{"compound": "Si(100)-(2×1) with 0.5 ML OH and 0.5 ML H (one of each on every dimer, OH all on one side of the row)", "system": "band of the Si-H stretch of SiH bonded to three Si (2 modes per cell) at the reacting site before the step O-H* + O-MoO2Cl* → (O)2MoO2* + HCl (earlier: MoO2Cl2 binds at O-H and loses Cl as HCl), in-plane cell area of 1.2 nm²", "method": "DFT (PBEsol)", "remark": "not checked against measurements; another conformer than in r2SCAN+rVV10", "infrared band strength per cell for out-of-plane polarisation [km/mol]": 11}
{"compound": "monoclinic ordered In0.125Al0.875N", "space_group": "#8", "system": "Pt(Al), ordered alloy, Wyckoff position 2a, coordinated by 4 N at an average distance of 1.91 Å", "method": "HSE06 hybrid DFT", "spectral width of the emission at T = 300 K (h⁺ capture, initial q = -1) [eV]": 0.50}
{"compound": "In-Ga-Zn oxide (amorphous, 1:3:2 metal atomic ratio)", "system": "Zn atom (bonded to 4 O; 2.59 Å from the defect) at interstitial H (charge +1; as a hydroxyl; nearest metals Zn at 2.4 Å, In at 2.5 Å, Zn at 2.6 Å, Ga at 2.8 Å and Zn at 3.5 Å)", "method": "HSE06 on r2SCAN geometries", "remark": "such values missed their lab check; a learned potential made the glass", "nuclear quadrupole coupling constant C_Q of ⁶⁷Zn [MHz]": -28.7}
{"compound": "N atom adsorbed on the Al-terminated Ni2Al3(10-11) surface", "method": "optB88-vdW//rev-vdW-DF2", "remark": "the same calculation in rev-vdW-DF2 missed its lab check", "formation energy relative to NH3(g) and H2(g) [eV]": -1.42}
{"compound": "bare Ru(0001)", "system": "C atom (in CO; bonded to O, and to Ru of the surface) of the adsorbed product of the step W(CO)6 → W(CO)5* + CO*, coverage 0.99 per nm²", "method": "r2SCAN on r2SCAN+rVV10 geometries", "remark": "the product may have lower forms", "net Bader charge of the carbon atom in the ground state [e]": 0.91, "atoms-in-molecules (AIM) charge on C with the core vacancy present and its charge counted [e]": 0.22, "ΔN_Bader of the adsorbate (core-hole state minus ground state, overestimates charge transfer)": 1.11}
{"compound": "β-Si3N4(0001) surface terminated with 6.0 NH2 and 6.0 NH per nm²", "system": "band of the wag of NH2 bonded to Hf and Si (the lower in wavenumber of 2 such; one mode per cell) at the reacting site after the step N-H* + N-HfCl3* → (N)2HfCl2* + HCl (earlier: HfCl4 binds at N-H and loses Cl as HCl), in-plane cell area of 1.5 nm²", "method": "DFT (PBEsol)", "remark": "such values missed their lab check in r2SCAN+rVV10; another conformer than in r2SCAN+rVV10; the product may have lower forms; less sure, as it couples to atoms that were held", "harmonic frequency [cm⁻¹]": 742}
{"compound": "Al2Sc", "space_group": "Fd-3m", "system": "free-standing 2.84 nm thick (111) film, 25 atomic layers, both faces Al-terminated and cut 1.64 Å above the next Sc layer, 300 K, current along [1-21]", "method": "PBEsol on rescaled r2SCAN geometries", "remark": "not checked against measurements", "conductance per unit width in the ballistic limit [G₀/nm]": 15.3, "area-normalized ballistic conductance [×10¹⁵ S/m²]": 0.420, "(G_bal/A)/(G_bal/A)_bulk": 0.768, "conductivity ratio σ/σ_bulk assuming equal, constant relaxation times": 0.633}
{"compound": "amorphous GaZnO_x (Ga/Zn = 1/5)", "system": "Ga atom (bonded to 4 O at 1.82 to 1.88 Å), pristine structure from quench run 4", "method": "r2SCAN with semicore states", "remark": "such values missed their lab check; a learned potential made the glass", "⁷¹Ga quadrupolar coupling constant C_Q [MHz]": 10.3}
{"compound": "monoclinic hafnia", "space_group": "#14", "system": "Sc(Hf), charge +1, spin 1, about C1 symmetry, nucleus: O with 2 Hf at 2.04 to 2.07 Å and 1 Sc at 2.16 Å, 2.56 Å from the atom with the most spin", "method": "DD-PBE0 on HSE06 geometries", "remark": "a lower, rearranged state exists", "¹⁷O A_iso [MHz]": -7.01, "anisotropic ¹⁷O hyperfine coupling constant b (A∥ = a + 2b) [MHz]": -7.94, "¹⁷O C_Q [MHz]": -1.65, "spin-up minus spin-down electron count in the atom's Voronoi cell [electrons]": 0.094}
{"compound": "PbTiO3 crystallized in a perovskite lattice", "system": "0% biaxially strained (110) layer, P1 symmetry, pseudocubic setting with a ≤ b, single domain, fixed cell at 0 K", "method": "r2SCAN+rVV10 with PBEsol's Born charges and ε∞", "remark": "this method missed its lab check; the cell is polar, so this may be a frozen ferroelectric's response; r2SCAN+rVV10 missed a lab check of how strain shifts anatase's soft mode", "change in out-of-plane polarization from 0 to 1 MV/cm, for the softer sign of the field [μC cm⁻²]": 7.99, "ESD (1 MV/cm, field normal to film, softer sense) [J/cm³]": 4.17}
{"compound": "isolated O adatom on Rh(110)", "method": "transition-state theory on PBEsol", "remark": "the same calculation in r2SCAN+rVV10 missed its lab check on barriers", "rate constant k_hop(25 °C) per path, second easiest direction [s⁻¹]": 11, "rate constant k_hop(100 °C) per path, second easiest direction [s⁻¹]": 2700, "rate constant k_hop(250 °C) per path, second easiest direction [s⁻¹]": 1.4e+06, "rate constant k_hop(400 °C) per path, second easiest direction [s⁻¹]": 4.5e+07}
{"compound": "rutile titania", "space_group": "#136", "system": "Co(Ti), charge -2, spin 3/2, about D2h symmetry, nucleus: O with 2 Ti at 1.87 to 1.88 Å and 1 Co at 2.05 Å, 2.05 Å from the atom with the most spin, mean of 2 alike", "method": "PBEsol on HSE06 geometries", "¹⁷O A_iso [MHz]": -13.9, "anisotropic ¹⁷O hyperfine coupling constant b (A∥ = a + 2b) [MHz]": -1.34, "¹⁷O C_Q [MHz]": -2.06, "spin-up minus spin-down electron count in the atom's Voronoi cell [electrons]": 0.046}
{"compound": "zinc-blende boron nitride", "system": "v(B)-S(N) associate, charge +1, spin 1/2, about Cs symmetry, nucleus: N with 3 B at 1.53 to 1.55 Å, with the most spin, mean of 2 alike", "method": "r2SCAN on HSE06 geometries", "remark": "may be spin-contaminated", "¹⁴N NQCC [MHz]": 2.46, "spin-up minus spin-down electron count in the atom's Voronoi cell [electrons]": 0.559}
{"compound": "3C-silicon carbide", "system": "P(Si)-B(C) associate, 3C structure, spin-1/2 center with net charge +1 and roughly Cs symmetry", "method": "r2SCAN on HSE06 geometries", "remark": "probably depends on the cell's size", "total spin population on the B atoms [electrons]": 0.27, "total spin population on the C atoms [electrons]": 0.57, "total spin population on the P atoms [electrons]": 0.00, "total spin population on the Si atoms [electrons]": 0.15}
{"compound": "WS2 6-layer with stacking sequence AbA/BcB/CaC/BcB/CaC/BcB", "system": "bottom-up stacking notation, uppercase anions", "method": "r2SCAN+rVV10", "remark": "not checked against measurements", "Γ-point valence band edge referenced to the upper vacuum level [eV]": -5.278, "contribution of layer 1 from the bottom to the valence band maximum [%]": 2, "contribution of layer 2 from the bottom to the valence band maximum [%]": 14, "contribution of layer 3 from the bottom to the valence band maximum [%]": 31, "contribution of layer 4 from the bottom to the valence band maximum [%]": 30, "contribution of layer 5 from the bottom to the valence band maximum [%]": 20}
{"compound": "amorphous InZnO_x (In/Zn = 1/3)", "system": "O atom (neighbours Zn at 2.01 Å (which has 4 O), Zn at 2.01 Å (5 O), In at 2.09 Å (5 O), Zn at 2.10 Å (4 O)), pristine structure from quench run 6", "method": "LAK ΔSCF on r2SCAN geometries", "remark": "not checked against measurements; a learned potential made the glass", "E_B(O 1s) − ⟨E_B(O 1s, defect-free film)⟩ [eV]": 0.06}